DFT results

ordered ZnS$_{0.5}$Se$_{0.5}$ in P3m1, no. 156 by DFT-PBE -> reciprocal of the direction-averaged inverse hole effective mass 0.345 m_0
ordered In$_{0.5}$AlGa$_{0.5}$O$_{3}$ in R3, no. 146 by PBE+D3 (remark: doubtful) -> reciprocal of the direction-averaged inverse hole effective mass 1.732 m_0
calcium fluoride in Fm-3m, no. 225 by r2SCAN+D3(BJ) -> reciprocal of the direction-averaged inverse hole effective mass 1.958 m_0
Ba2Nb2O7 in Cmc21, on the lattice of Sr2Nb2O7 by DFT-PBEsol -> reciprocal of the direction-averaged inverse hole effective mass 1.621 m_0
indium monosulfide, freestanding sheet, uniaxially strained in-plane by -1.6%, normal to a shortest lattice vector by PBEsol+D3(BJ) (remark: doubtful) -> reciprocal of the direction-averaged inverse hole effective mass 3.487 m_0
buetschliite (K$_{2}$CaC$_{2}$O$_{6}$), (0001) in-plane biaxial strain of -1.5% by PBEsol+D3 -> reciprocal of the direction-averaged inverse hole effective mass 2.086 m_0
ordered W$_{0.5}$Mo$_{0.5}$SSe in P-6m2, no. 187, +1.5% uniaxial deformation along [1-100] by r2SCAN+D3(BJ)-ATM -> reciprocal of the direction-averaged inverse hole effective mass 0.754 m_0, elastic strain energy 2.691 meV atom⁻¹, uniaxial tensile stress (negative in compression) 2.932 GPa
BiSc3Se2Te4 in R3m by optB88-vdW -> reciprocal of the direction-averaged inverse hole effective mass 0.693 m_0
rock-salt AgCl in Fm-3m, at 4 GPa by DFT-PBEsol -> reciprocal of the direction-averaged inverse hole effective mass 0.580 m_0
CuAu-ordered GaAlN2 in P-4m2 by MS2 -> reciprocal of the direction-averaged inverse hole effective mass 0.500 m_0
ordered Ga$_{0.25}$Al$_{0.75}$N in Cc, no. 9 by DFT-r2SCAN -> reciprocal of the direction-averaged inverse hole effective mass 0.614 m_0
CsGaF$_{4}$ in I-4m2, no. 119 by DFT-r2SCAN -> reciprocal of the direction-averaged inverse hole effective mass 5.620 m_0, shear modulus (VRH average) 8.56 GPa, Hill-averaged Young's modulus 22.28 GPa, elastic modulus C$_{11}$ 35.74 GPa, elastic modulus C$_{12}$ 8.52 GPa
Sc3GaO6 in R3, on the lattice of In3GaO6 by DFT-PBEsol -> reciprocal of the direction-averaged inverse hole effective mass 1.162 m_0
ordered InTe$_{0.25}$Se$_{0.25}$S$_{0.5}$, freestanding sheet, uniaxially strained in-plane by +2%, normal to a shortest lattice vector by DFT-PBEsol -> reciprocal of the direction-averaged inverse hole effective mass 0.291 m_0
ordered Hg$_{0.6}$Zn$_{0.4}$S$_{0.6}$Se$_{0.4}$ in Cm, no. 8 by DFT-r2SCAN -> reciprocal of the direction-averaged inverse hole effective mass 0.137 m_0
cesium lead triiodide in Pm-3m, no. 221, pressure: 2 GPa by DFT-PBE -> reciprocal of the direction-averaged inverse hole effective mass 0.102 m_0, shear modulus (VRH average) 8.71 GPa, Hill-averaged Young's modulus 23.26 GPa, elastic modulus C$_{11}$ 54.95 GPa, elastic modulus C$_{12}$ 7.82 GPa